Computed values

## Pd₈Au (I4/mmm, no. 139)
SG4 results
density of states within about 0.2 eV of the Fermi level: 2.052 states/eV per atom